First-principles data

At the rev-vdW-DF2 level, the band of the O-H stretch of OH bonded to Hf (the 3rd highest in wavenumber of 3 such; one mode per cell) at the reacting site before the step Hf-O-H* + SiH(NMe2)3 → Hf-O-SiH(NMe2)2* + HNMe2 (earlier: HfCl4 binds at O-H and loses Cl as HCl, then H2O replaces the grafted group's Cl with OH, releasing HCl (three times)) on hydroxylated α-cristobalite SiO2(101) (single silanols, 4.9 OH/nm²) (A_cell = 1.6 nm²) shows a mean internuclear distance r of the bonds taking part in the stretch of 0.973 Å.
At the r2SCAN+rVV10 level, the band of the O-H stretch of hydrogen-bonded OH bonded to two Hf (the 3rd highest in wavenumber of 3 such; one mode per cell) at the reacting site after the step O-H* + TiCl4 → O-TiCl3* + HCl on hydroxylated monoclinic HfO2(-111) with terminal and bridging OH densities of 2.3 and 2.3 nm⁻² respectively (A_cell = 1.3 nm²) (remark: the product may have lower forms) shows a mean internuclear distance r of the bonds taking part in the stretch of 0.999 Å, a longitudinal interatomic force constant (Cartesian IFC) of the bond of 33.1 eV/Å² and a hydrogen-to-oxygen distance in the hydrogen bond of 1.71 Å.
According to rev-vdW-DF2, the band of the C-C stretch of CH3 bonded to C (the lower in wavenumber of 2 such; 2 modes per cell) at the reacting site after the step Si-H* + Ir(acac)3 → Si-Ir(acac)2* + Hacac on Si(100)-(2×1), with one H on each dimer atom (1.2 nm² cell) (remark: the product may have lower forms) has a mean internuclear distance r of the bonds taking part in the stretch of 1.505 Å.
According to DFT-PBEsol, the band of the Al-C stretch of CH3 bonded to Al (one mode per cell) at the reacting site before the step AlMe2* → AlMe* + Me* (earlier: AlMe3 monomer dissociates at its bond to Me) on bare surface of amorphous InGaZnO4 (A_cell = 1.2 nm²) (remark: one small patch, and a learned potential made the glass) has a mean internuclear distance r of the bonds taking part in the stretch of 2.001 Å.
At the rev-vdW-DF2 level, the band of the symmetric N-H stretch of NH2 bonded to Si (one mode per cell) at the reacting site after the step N-HfCl(NH2)2* + NH3 → N-Hf(NH2)3* + HCl (earlier: HfCl4 binds at N-H and loses Cl as HCl, then NH3 replaces the grafted group's Cl with NH2, releasing HCl (twice)) on β-Si3N4(0001) with 6.0 NH2 and 6.0 NH per nm² (1.5 nm² cell) (remark: the product may have lower forms) shows a mean internuclear distance r of the bonds taking part in the stretch of 1.024 Å.
At the r2SCAN+rVV10 level, the band of the C-C stretch of CH3 bonded to C (mixed with the rock of CH3 bonded to C; the 2nd highest in wavenumber of 3 such; one mode per cell) at the reacting site after the step SiH3(NiPr2) → SiH3* + NiPr2* on bare molybdenum (110) substrate (A_cell = 1.1 nm²) (remark: the product may have lower forms) shows a mean internuclear distance r of the bonds taking part in the stretch of 1.527 Å, a longitudinal interatomic force constant (Cartesian IFC) of the bond of 16.7 eV/Å² and a share of the assigned vibration in the band of 53 %.
At the DFT-PBEsol level, the band of the W-F stretch of F bonded to W (one mode per cell) at the reacting site before the step WF5* → WF4* + F* (earlier: WF6 dissociates at its bond to F) on bare ruthenium (0001) substrate (A_cell = 1.0 nm²) shows a mean internuclear distance r of the bonds taking part in the stretch of 1.849 Å.